Simulation summary

Tc2O5 (ditechnetium pentoxide) (#15) was studied in DFT (r2SCAN), where its average volume per atom equals 11.0 A^3/atom.
NiPdCu6 (#123) was studied in DFT (r2SCAN), where its average volume per atom equals 11.8 A^3/atom.
Within DFT (r2SCAN), AgMnS2 (#8) is found to have an average volume per atom of 18.7 A^3/atom.
Y3Zn2Si3 (#63) was studied in DFT (r2SCAN), where its average volume per atom equals 20.2 A^3/atom.
CdGe5Br12 (#12) was studied in r2SCAN+rVV10, where its average volume per atom equals 29.1 A^3/atom.
GeSi (#4) was studied in DFT (r2SCAN), where its average volume per atom equals 21.4 A^3/atom.
Within r2SCAN+U, NaNi3O6 (#12) is found to have an average volume per atom of 11.5 A^3/atom.
Within DFT (r2SCAN), SrRh5Sb3 (Cmcm) is found to have an average volume per atom of 20.1 A^3/atom.
Within DFT (r2SCAN), Fe2RhPd2Pt (#26) is found to have an average volume per atom of 14.2 A^3/atom.
Ta3PdAl2C (Fd-3m) was studied in DFT (r2SCAN), where its average volume per atom equals 14.5 A^3/atom.
Within DFT (r2SCAN), La2CuAu (Pmc21) is found to have an average volume per atom of 26.4 A^3/atom.
Within DFT (r2SCAN), Na4OsH6 (#167) is found to have an average volume per atom of 12.3 A^3/atom.
CaV2Al20 (#227) was studied in DFT (r2SCAN), where its average volume per atom equals 16.3 A^3/atom.
Within DFT (r2SCAN), Y2Mn3RuGe4 (#115) is found to have an average volume per atom of 17.7 A^3/atom.
Within r2SCAN+rVV10, Y8Si3PTe4 (#166) is found to have an average volume per atom of 26.9 A^3/atom.
Within r2SCAN+rVV10, ZnSeBr (#10) is found to have an average volume per atom of 26.1 A^3/atom.
PaS4I (#11) was studied in r2SCAN+rVV10, where its average volume per atom equals 29.6 A^3/atom.
Y3ZnSi3 (#44) was studied in DFT (r2SCAN), where its average volume per atom equals 20.9 A^3/atom.
Within DFT (r2SCAN), WNi14Ge (#123) is found to have an average volume per atom of 10.9 A^3/atom.
Lu2Au (Pnma) was studied in DFT (r2SCAN), where its average volume per atom equals 24.2 A^3/atom.
Within DFT (r2SCAN), MoPd3Pt4 (#139) is found to have an average volume per atom of 15.1 A^3/atom.
Ba10YBi9O30 (P-1) was studied in DFT (r2SCAN), where its average volume per atom equals 16.4 A^3/atom.
Sc5WRu6 (#65) was studied in DFT (r2SCAN), where its average volume per atom equals 16.0 A^3/atom.
Within DFT (r2SCAN), KCu(CO3)2 (R-3) is found to have an average volume per atom of 11.9 A^3/atom.